monoclinic CaMnSn2Br8 (P2/m, no. 10) / r2SCAN+U+rVV10 / magnetic moment 0.0 μB/atom